RbAg2AsCl8 (space group P-1, triclinic)
functional: r²SCAN+rVV10
mean Bader effective charge QB of Rb: 0.88 e
mean Bader effective charge QB of Ag: 0.76 e
mean Bader effective charge QB of As: 1.45 e
mean Bader effective charge QB of Cl: -0.48 e

HfPd9Al2 (space group P4/mmm, tetragonal)
functional: DFT (r2SCAN)
mean Bader effective charge QB of Hf: 1.86 e
mean Bader effective charge QB of Pd: -0.58 e
mean Bader effective charge QB of Al: 1.67 e

FrCuUSe3 (space group Cmcm, orthorhombic)
functional: r²SCAN+rVV10
mean Bader effective charge QB of Fr: 0.81 e
mean Bader effective charge QB of Cu: 0.34 e
mean Bader effective charge QB of U: 1.95 e
mean Bader effective charge QB of Se: -1.03 e

C16H16O3 (space group P-1, triclinic)
functional: r²SCAN+rVV10
mean Bader effective charge QB of C: 0.16 e
mean Bader effective charge QB of H: 0.06 e
mean Bader effective charge QB of O: -1.16 e

CsRbPo5 (space group Cm)
functional: r²SCAN+rVV10
mean Bader effective charge QB of Cs: 0.73 e
mean Bader effective charge QB of Rb: 0.78 e
mean Bader effective charge QB of Po: -0.30 e

ScNbZn6 (space group P4/mmm)
functional: DFT (r2SCAN)
mean Bader effective charge QB of Sc: 1.47 e
mean Bader effective charge QB of Nb: 0.78 e
mean Bader effective charge QB of Zn: -0.37 e

C30H18N6O4S12 (space group P-1, triclinic)
functional: r²SCAN+rVV10
mean Bader effective charge QB of C: 0.21 e
mean Bader effective charge QB of H: 0.21 e
mean Bader effective charge QB of O: -1.22 e
mean Bader effective charge QB of N: -1.33 e
mean Bader effective charge QB of S: 0.22 e

Ta6VRu5 (space group Cmmm, orthorhombic)
functional: DFT (r2SCAN)
mean Bader effective charge QB of Ta: 0.99 e
mean Bader effective charge QB of V: 0.36 e
mean Bader effective charge QB of Ru: -1.27 e

RuS3Cl8 (space group P-1, triclinic)
functional: r²SCAN+rVV10
mean Bader effective charge QB of Ru: 0.86 e
mean Bader effective charge QB of S: 0.44 e
mean Bader effective charge QB of Cl: -0.27 e

C6H16Cl2N2O3 (space group P21, monoclinic)
functional: r²SCAN+rVV10
mean Bader effective charge QB of C: 0.47 e
mean Bader effective charge QB of H: 0.29 e
mean Bader effective charge QB of O: -1.21 e
mean Bader effective charge QB of N: -1.14 e
mean Bader effective charge QB of Cl: -0.75 e

Ag2SbAsSe4 (space group Imma, orthorhombic)
functional: DFT (r2SCAN)
mean Bader effective charge QB of Ag: 0.40 e
mean Bader effective charge QB of Sb: 1.00 e
mean Bader effective charge QB of As: 0.60 e
mean Bader effective charge QB of Se: -0.60 e

CrSbS (space group P213)
functional: DFT (r2SCAN)
mean Bader effective charge QB of Cr: 1.04 e
mean Bader effective charge QB of Sb: -0.02 e
mean Bader effective charge QB of S: -1.02 e

CsKMgF4 (space group I4mm, tetragonal)
functional: DFT (r2SCAN)
mean Bader effective charge QB of Cs: 0.90 e
mean Bader effective charge QB of K: 0.89 e
mean Bader effective charge QB of Mg: 1.79 e
mean Bader effective charge QB of F: -0.90 e

Ni5Pt (space group P4/mmm, tetragonal)
functional: DFT (r2SCAN)
mean Bader effective charge QB of Ni: 0.08 e
mean Bader effective charge QB of Pt: -0.39 e

Zr3Co (space group Pnma, orthorhombic)
functional: DFT (r2SCAN)
mean Bader effective charge QB of Zr: 0.70 e
mean Bader effective charge QB of Co: -2.10 e

MnNi4Ga (space group C2/m)
functional: DFT (r2SCAN)
mean Bader effective charge QB of Mn: 0.64 e
mean Bader effective charge QB of Ni: -0.24 e
mean Bader effective charge QB of Ga: 0.30 e

cubic Ag3PO4
functional: DFT (r2SCAN)
mean Bader effective charge QB of Ag: 0.68 e
mean Bader effective charge QB of P: 3.84 e
mean Bader effective charge QB of O: -1.47 e

Ag3Au2Ge (space group Imma, orthorhombic)
functional: DFT (r2SCAN)
mean Bader effective charge QB of Ag: 0.14 e
mean Bader effective charge QB of Au: -0.36 e
mean Bader effective charge QB of Ge: 0.31 e

LuV2O6 (space group P-1, triclinic)
functional: r²SCAN+U
mean Bader effective charge QB of Lu: 2.27 e
mean Bader effective charge QB of V: 2.28 e
mean Bader effective charge QB of O: -1.14 e

Ba2EuO4 (space group I4/mmm)
functional: DFT (r2SCAN)
mean Bader effective charge QB of Ba: 1.55 e
mean Bader effective charge QB of Eu: 2.05 e
mean Bader effective charge QB of O: -1.29 e

NbNi4Pt (space group F-43m, cubic)
functional: DFT (r2SCAN)
mean Bader effective charge QB of Nb: 1.52 e
mean Bader effective charge QB of Ni: -0.17 e
mean Bader effective charge QB of Pt: -0.86 e

Ni3Mn2W(PO4)6 (space group P1, triclinic)
functional: r²SCAN+U
mean Bader effective charge QB of Ni: 1.51 e
mean Bader effective charge QB of Mn: 1.77 e
mean Bader effective charge QB of W: 3.29 e
mean Bader effective charge QB of P: 3.88 e
mean Bader effective charge QB of O: -1.45 e

Mg2In2S5 (space group P-3m1, trigonal)
functional: r²SCAN+rVV10
mean Bader effective charge QB of Mg: 1.71 e
mean Bader effective charge QB of In: 1.31 e
mean Bader effective charge QB of S: -1.21 e

CrFe2Zn (space group Cmmm, orthorhombic)
functional: DFT (r2SCAN)
mean Bader effective charge QB of Cr: 0.26 e
mean Bader effective charge QB of Fe: -0.08 e
mean Bader effective charge QB of Zn: -0.09 e

Y8SiTe3Se3 (space group R-3m, rhombohedral)
functional: r²SCAN+rVV10
mean Bader effective charge QB of Y: 1.54 e
mean Bader effective charge QB of Si: -2.28 e
mean Bader effective charge QB of Te: -1.58 e
mean Bader effective charge QB of Se: -1.78 e

ordered Ba0.5Sr0.5Al2 (space group Imm2, orthorhombic)
functional: DFT (r2SCAN)
mean Bader effective charge QB of Ba: 1.04 e
mean Bader effective charge QB of Sr: 1.28 e
mean Bader effective charge QB of Al: -0.58 e

NbRhPt (space group Cmcm, orthorhombic)
functional: DFT (r2SCAN)
mean Bader effective charge QB of Nb: 1.47 e
mean Bader effective charge QB of Rh: -0.48 e
mean Bader effective charge QB of Pt: -0.99 e

CaNiIn (space group Pnma, orthorhombic)
functional: DFT (r2SCAN)
mean Bader effective charge QB of Ca: 1.32 e
mean Bader effective charge QB of Ni: -0.96 e
mean Bader effective charge QB of In: -0.37 e

Rb6InBi3 (space group P21/m)
functional: r²SCAN+rVV10
mean Bader effective charge QB of Rb: 0.70 e
mean Bader effective charge QB of In: 0.11 e
mean Bader effective charge QB of Bi: -1.44 e

Pm4N2S3 (space group C2/m)
functional: DFT (r2SCAN)
mean Bader effective charge QB of Pm: 1.92 e
mean Bader effective charge QB of N: -1.75 e
mean Bader effective charge QB of S: -1.40 e

Cr5S4 (space group I4/m, tetragonal)
functional: DFT (r2SCAN)
mean Bader effective charge QB of Cr: 0.97 e
mean Bader effective charge QB of S: -1.21 e

Ca3La2Ru2 (space group C2/m)
functional: DFT (r2SCAN)
mean Bader effective charge QB of Ca: 1.07 e
mean Bader effective charge QB of La: 0.63 e
mean Bader effective charge QB of Ru: -2.25 e